At the PET-MAD-S 1.6+D3(BJ) (machine-learned potential) level, alpha-As2Te3 in C2/m ((001) biaxial strain, ε = -1%) shows a lowest optical phonon frequency at Γ (imaginary shown as negative) of 36.67 cm^-1. According to HSE, Co2CuSi2 in P4/mbm has a calculated band-gap energy of 0.00 eV. In experiments on Si (diamond, Fd-3m), the smallest direct gap is 3.4 eV (approximate). At the LAK level, Si in C2/m shows a calculated minimum vertical band gap of 1.058 eV. According to PBEsol+SOC, CsNdS2 in P6_3/mmc (pressurized to 3 GPa) has a maximum spin magnetic moment on a single atom of 2.851 Bohr magnetons and a largest magnitude of the atomic orbital moment μL of 1.896 Bohr magnetons.